Simulation summary

| formula | case | experimental value | functional | calculated Eg (direct) [eV] |
|---|---|---|---|---|
| wurtzite CdS | at 4 GPa | CdS (hexagonal, P63mc) at ambient pressure: band gap = 2.42 eV | PBE+D4 | 1.324 |